Computed values

Crystal & System & Method & Remark & Length of the new Si-O bond in the product [Å] \\
\hline
a-SiO$_{2}$ surface, OH coverage 4.1 nm⁻² & reaction O-H* + SiMe2(NMe2)2 → O-SiMe(NMe2)2* + CH4 (first ligand exchange), 1.45 nm² cell & r2SCAN+rVV10 & one patch of a glass that a learned potential made & 1.64 \\